First-principles data

compound & case & theory & remark & result \\
\hline
layered hexagonal (held flat) AlN with Ca on 8.33% of the cation sites and Ti on 8.33% of the cation sites & clamped to the wurtzite phase's (0001) plane at -2% biaxial strain, one quasi-random Al40Ca4Ti4N48 cell & LDA & not checked against measurements & lattice parameter a 3.099 angstrom; c-axis length 4.516 angstrom \\
clean Cu(100) & ordered monolayer of the alcohol C8H18O (R-OH → RO* + ½ H2, R = octyl), areal density 3.94 nm⁻², 1-molecule supercell & r2SCAN+rVV10 on rev-vdW-DF2 geometries & not checked against measurements & average reaction energy per adsorbate (uncoated surface and gas as reference, negative = favourable) -1.21 eV; φ (uncoated substrate) 4.66 eV \\
(V_N + H) near the interface of polar-oriented GaN with overlying Si3N4 & 1.2 Å inside the a-Si3N4 layer, measured from interface 1 with the Ga-face (0001) of GaN & r2SCAN & one site in one model; not checked against measurements & Eb (>0 bound) vs. interstitial H at 1.8 Å in a-Si3N4, EF = E_CBM(GaN) 0.17 eV \\
amorphous In-Zn-O with In:Zn = 5:1 & O atom (bonded to 3 In and 1 Zn; 3.07 Å from the defect) at an O vacancy holding two H (charge +2; as one H on metal and a hydroxyl; the missing O was bonded to 2 In and 1 Zn; nearest metals Zn at 1.9 Å, In at 2.3 Å, In at 2.5 Å, Zn at 2.7 Å and In at 3.4 Å) & HSE06 on r2SCAN geometries & such values missed their lab check; a learned potential made the glass & C_Q(¹⁷O) 4.01 MHz \\